{"formula": "EtI adsorbed on Si0.5Ge0.5(100)-(2×1), with one H on each dimer atom", "case": "coverage 0.82 per nm², intact", "xc": "r2SCAN+rVV10", "remark": "one random arrangement of the alloy", "shortest nonbonded distance from adsorbate I to surface H [Å]": 3.20, "largest change in I-C bond length on adsorption [Å]": 0.005, "largest change in C-H bond length on adsorption [Å]": 0.002, "largest change in C-C bond length on adsorption [Å]": 0.000}
{"formula": "EtI adsorbed on amorphous SiO2 with 2.1 OSiMe3 and 2.1 OH per nm²", "case": "molecular adsorption, coverage 0.69 nm⁻²", "xc": "r2SCAN+rVV10", "remark": "distant slab atoms move, so it may depend on the cell's size; one small patch, and a learned potential made the glass; the surface is metastable, as it has a lower form", "shortest nonbonded distance from adsorbate I to surface H [Å]": 2.95, "largest change in I-C bond length on adsorption [Å]": 0.004, "largest change in C-H bond length on adsorption [Å]": 0.002, "largest change in C-C bond length on adsorption [Å]": -0.001}